{"compound": "CuCd2InS4", "space_group": "I-42m", "method": "PET-OMat-S (machine-learned potential)", "shear modulus (VRH average) [GPa]": 21.27, "Young's modulus (Voigt–Reuss–Hill average) [GPa]": 56.88, "C11 [GPa]": 73.90, "C12 [GPa]": 49.05, "C13 [GPa]": 50.50, "C33 [GPa]": 76.33}
{"compound": "Hf6VZn5", "space_group": "Cmmm", "method": "DFT-r2SCAN", "remark": "doubtful", "shear modulus (VRH average) [GPa]": 52.80, "Young's modulus (Voigt–Reuss–Hill average) [GPa]": 138.6, "Poisson's ratio νH in the Hill approximation": 0.312, "isotropic aggregate VP [km/s]": 4.149, "shear sound speed (polycrystalline) [km/s]": 2.168, "elastic Debye temperature θD [K]": 276.3}
{"compound": "YErNi6Si4", "space_group": "P6/mmm, hexagonal", "method": "PET-OMat-S (machine-learned potential)", "remark": "not the ground state", "shear modulus (VRH average) [GPa]": 75.85, "Young's modulus (Voigt–Reuss–Hill average) [GPa]": 195.1, "C11 [GPa]": 232.2, "C12 [GPa]": 98.00, "C13 [GPa]": 105.0, "C33 [GPa]": 298.8}
{"compound": "Fr4TlBr5", "space_group": "I4", "method": "DFT-PBEsol", "shear modulus (VRH average) [GPa]": 5.20, "Young's modulus (Voigt–Reuss–Hill average) [GPa]": 13.68, "C11 [GPa]": 26.91, "C12 [GPa]": 7.49, "C13 [GPa]": 4.04}
{"compound": "LiAgCu16", "space_group": "C2/m, monoclinic", "method": "PET-MAD-S 1.6 (machine-learned potential)", "shear modulus (VRH average) [GPa]": 44.92, "Young's modulus (Voigt–Reuss–Hill average) [GPa]": 120.0, "maximum zone-centre phonon frequency ω_max of the modelled cell [cm⁻¹]": 410.4, "mixing energy relative to LiCu8 and AgCu8 in the I4/mmm structure [meV atom⁻¹]": 1.595, "Poisson's ratio νH in the Hill approximation": 0.335, "isotropic aggregate VP [km/s]": 4.538}
{"compound": "MgHgPb2S2Se2", "space_group": "P2/m, monoclinic", "method": "DFT-r2SCAN", "shear modulus (VRH average) [GPa]": 22.64, "Young's modulus (Voigt–Reuss–Hill average) [GPa]": 59.58, "maximum zone-centre phonon frequency ω_max of the modelled cell [cm⁻¹]": 212.5, "Poisson's ratio νH in the Hill approximation": 0.316, "isotropic aggregate VP [km/s]": 3.404, "shear sound speed (polycrystalline) [km/s]": 1.766}
{"compound": "K3CrH6", "space_group": "Fm-3m", "method": "MACE-MPA-0 (machine-learned potential)", "shear modulus (VRH average) [GPa]": 18.86, "Young's modulus (Voigt–Reuss–Hill average) [GPa]": 46.89, "C11 [GPa]": 63.21, "C12 [GPa]": 13.98, "C44 [GPa]": 15.77, "Poisson's ratio νH in the Hill approximation": 0.243}
{"compound": "Sr4CuNi3Ge2Si2", "space_group": "Fmm2, orthorhombic", "method": "MACE-MPA-0 (machine-learned potential)", "shear modulus (VRH average) [GPa]": 18.58, "Young's modulus (Voigt–Reuss–Hill average) [GPa]": 45.65, "maximum zone-centre phonon frequency ω_max of the modelled cell [cm⁻¹]": 294.3, "Poisson's ratio νH in the Hill approximation": 0.229, "isotropic aggregate VP [km/s]": 3.362, "shear sound speed (polycrystalline) [km/s]": 1.994}
{"compound": "Ga3BN2P2", "space_group": "P3m1, trigonal", "method": "PET-OMat-S (machine-learned potential)", "shear modulus (VRH average) [GPa]": 74.78, "Young's modulus (Voigt–Reuss–Hill average) [GPa]": 185.6, "C11 [GPa]": 214.7, "C12 [GPa]": 57.65, "C13 [GPa]": 58.62, "C33 [GPa]": 307.0}
{"compound": "KRbZrCl4Br2", "space_group": "I-4, tetragonal", "method": "MACE-MPA-0 (machine-learned potential)", "shear modulus (VRH average) [GPa]": 2.85, "Young's modulus (Voigt–Reuss–Hill average) [GPa]": 7.28, "maximum zone-centre phonon frequency ω_max of the modelled cell [cm⁻¹]": 284.2, "mixing energy relative to Rb2ZrCl4Br2 and K2ZrCl4Br2 in the I4/m structure [meV atom⁻¹]": 0.592, "Poisson's ratio νH in the Hill approximation": 0.275, "isotropic aggregate VP [km/s]": 1.811}
{"compound": "Ag4Cu2Ni3", "space_group": "Cm, monoclinic", "method": "PET-OMat-S (machine-learned potential)", "shear modulus (VRH average) [GPa]": 32.23, "Young's modulus (Voigt–Reuss–Hill average) [GPa]": 88.88, "maximum zone-centre phonon frequency ω_max of the modelled cell [cm⁻¹]": 256.5, "mixing energy relative to Ag4Cu5 and Ag4Ni5 in the C2/m structure [meV atom⁻¹]": 12.03, "Poisson's ratio νH in the Hill approximation": 0.379, "isotropic aggregate VP [km/s]": 4.137}
{"compound": "Sc3Ga", "space_group": "Pm-3m, cubic", "method": "SevenNet-l3i5 (machine-learned potential)", "shear modulus (VRH average) [GPa]": 21.71, "Young's modulus (Voigt–Reuss–Hill average) [GPa]": 58.99, "C11 [GPa]": 90.90, "C12 [GPa]": 58.77, "C44 [GPa]": 26.56, "Poisson's ratio νH in the Hill approximation": 0.358}